Mg3CdB8 (P6/mmm, No. 191) by SevenNet-0 (machine-learned potential) => G_VRH 55.07 GPa, modulus of elasticity (Hill average) 147.7 GPa, elastic stiffness coefficient c11 365.5 GPa, elastic stiffness coefficient c12 148.4 GPa, elastic stiffness coefficient c13 67.27 GPa, elastic stiffness coefficient c33 193.1 GPa
In3Al2B3P8 (P222) by MACE-MPA-0 (machine-learned potential) => G_VRH 34.59 GPa, modulus of elasticity (Hill average) 91.24 GPa, highest Gamma-point phonon wavenumber of the calculated cell 494.9 cm^-1, Poisson's ratio (Voigt–Reuss–Hill average) 0.319, empirically estimated Vickers hardness 5.222 GPa, polycrystalline longitudinal sound velocity 5.914 km/s
BaPb2SrO4 (Cmmm, No. 65) by HSE06 hybrid DFT => G_VRH 44.65 GPa, modulus of elasticity (Hill average) 115.0 GPa, Poisson's ratio (Voigt–Reuss–Hill average) 0.288, polycrystalline longitudinal sound velocity 4.337 km/s, polycrystalline transverse sound velocity 2.366 km/s, Debye temperature derived from elastic moduli 298.1 K
AlIn2Ga3PAs5 (R3, No. 146) by PET-OMat-S (machine-learned potential) => G_VRH 33.14 GPa, modulus of elasticity (Hill average) 83.45 GPa, elastic stiffness coefficient c11 103.8 GPa, elastic stiffness coefficient c12 39.45 GPa, elastic stiffness coefficient c13 27.27 GPa, elastic stiffness coefficient c33 123.9 GPa